DFT results

| formula | symmetry | case | experimental value | functional | VBM depth below vacuum [eV] |
|---|---|---|---|---|---|
| La3Au3Bi4 | I-43d, no. 220 | (110) facet, outermost layer a half layer of Bi, subsurface LaAu, from the bulk band edges | - | r2SCAN+rVV10 | 4.5 |
| SiO2 (silicon(IV) oxide) | Fd-3m, no. 227 | (110) facet, outermost layer a half layer of O, subsurface SiO, from the bulk band edges | SiO2 (amorphous): ionisation energy = 9.4 eV | r²SCAN | 10.4 |
| 6-MnP4 | P-1 | (010) surface, ending in MnP4 over MnP2, from the bulk band edges | - | HSE06 | 5.6 |
| Ca2ZrS4 | Pbam, no. 55 | (111) facet, outermost layer 2 S, subsurface Ca, from the bulk band edges | - | HSE06 | 5.8 |
| LiClO4·3H2O | P63mc, no. 186 | (10-10) facet, outermost layer a half layer of Li, subsurface 2 H, from the bulk band edges | - | HSE06 | 8.8 |
| Pb4ZrTi3O12 | I4mm | (110) surface, ending in half a plane of O over Pb2ZrTiO2, from the bulk band edges | - | HSE06 | 5.8 |
| La4Bi2S9 | Pnma | (100) surface, ending in half a plane of S over S, La, BiS, Bi, S, S, S, S, La, La, La, S, S, S, S, La, La, La, S, S, S, S, Bi, BiS, La, S, 2 S and S, from the bulk band edges | - | r2SCAN+rVV10 | 5.8 |
| Yb2(C2O4)(HPO3)2·4H2O | P-1, no. 2 | (010) facet, outermost layer H, subsurface O, O, H, H and P, from the bulk band edges | - | r²SCAN | 7.3 |
| CsRb2SiF7 | P4/mbm | (110) surface, ending in half a plane of Cs2F2 over Rb, from the bulk band edges | - | HSE06 | 6.8 |
| Sr2MnTeO6 | I4/m | (001) surface, ending in half a plane of Sr over O, from the bulk band edges | - | r2SCAN+U | 3.1 |
| Ba7Fe(BO3)6 | P-1, no. 2 | (001) facet, outermost layer Ba, subsurface 3 O, from the bulk band edges | - | r²SCAN | 3.9 |
| Hg2(H4TeO6)(H6TeO6)·2H2O | P-1 | (010) surface, ending in H (out of HO) over O (out of HO), H (out of HO), H, O (out of HO) and O, from the bulk band edges | - | r2SCAN+rVV10 | 5.6 |